rhombohedral PdZnO3 (R-3, #148) was studied in r²SCAN, where its ab-plane hole mass equals 1.8 m₀ and its hole effective mass along c equals 2.7 m₀.